Computed values

- AuCu3Sn4 (C2), neutral Sn-on-Au antisite, 32-atom cell: LDA average outward relaxation of the first-neighbor shell around the defect 0.095 Å, maximum host-atom displacement 0.169 Å
- Ag2BrCl2Li (No. 156), V_Ag^0 center (next to 3 Br and 3 Cl), supercell of 24 atoms: PBEsol average outward relaxation of the first-neighbor shell around the defect -0.004 Å, maximum host-atom displacement 0.161 Å
- L10 CuNi, V_Cu^0 center, supercell of 32 atoms: PBEsol average outward relaxation of the first-neighbor shell around the defect -0.033 Å, maximum host-atom displacement 0.043 Å
- TiTaSi4 (F222), neutral Si vacancy (14-fold site), 36-atom cell: r²SCAN average outward relaxation of the first-neighbor shell around the defect -0.041 Å, maximum host-atom displacement 0.132 Å
- half-Heusler NiSbSc, Ni_Sc^0 center, supercell of 24 atoms: PBEsol average outward relaxation of the first-neighbor shell around the defect -0.025 Å, maximum host-atom displacement 0.051 Å
- ordered Cd0.5Hg0.25Zn0.25S (No. 156), Hg_Cd^0 center (site 2 of 2), supercell of 32 atoms: PBEsol average outward relaxation of the first-neighbor shell around the defect 0.018 Å, maximum host-atom displacement 0.037 Å
- ordered W0.5Mo0.5SeTe (No. 187), Mo_Te^0 center, supercell of 24 atoms: rev-vdW-DF2 average outward relaxation of the first-neighbor shell around the defect -0.126 Å, maximum host-atom displacement 0.127 Å
- FeCo2PtNi4 (P-4m2), neutral Pt-on-Fe antisite, 32-atom cell: PBEsol average outward relaxation of the first-neighbor shell around the defect 0.044 Å, maximum host-atom displacement 0.059 Å
- ordered Ge0.3Si0.7 (No. 160), V_Ge^0 center (site 3 of 3), supercell of 30 atoms: PBE average outward relaxation of the first-neighbor shell around the defect -0.350 Å, maximum host-atom displacement 0.608 Å
- In4SbP3 (P-43m), neutral P-on-Sb antisite, 32-atom cell: r²SCAN average outward relaxation of the first-neighbor shell around the defect -0.183 Å, maximum host-atom displacement 0.183 Å
- InN5Sc2Y2 (No. 166), V_Sc^0 center, supercell of 30 atoms: r²SCAN average outward relaxation of the first-neighbor shell around the defect 0.177 Å, maximum host-atom displacement 0.187 Å
- Al6NP5 (No. 157), V_P^0 center (site 1 of 2), supercell of 36 atoms: r²SCAN average outward relaxation of the first-neighbor shell around the defect -0.167 Å, maximum host-atom displacement 0.363 Å